Calculated properties

* In3Al2As2NP2 (#8): PBEsol energy of formation -0.31 eV per atom
* PdAu2Zn (#99): r²SCAN energy of formation -0.27 eV per atom
* TiPdAl (#194): PBEsol energy of formation -0.70 eV per atom
* PtAg4Sn (#12): HSE06 energy of formation -0.09 eV per atom